Computed values

Task: estimate the r2SCAN+D3(BJ)+SOC result for neutral antisite Ta on the Nb sublattice in monoclinic NbTaC [C2/m] (+1.5% biaxial (11-20) strain, 24-atom supercell, elemental reference states) (remark: doubtful: it includes the strain energy of another functional's geometry).
Answer: formation energy -0.16 eV

Task: estimate the GGA-PBEsol result for the (010) surface of HfSiO4 [Cmmm] (9.8 Å film).
Answer: theoretical minimum direct energy gap 1.043 eV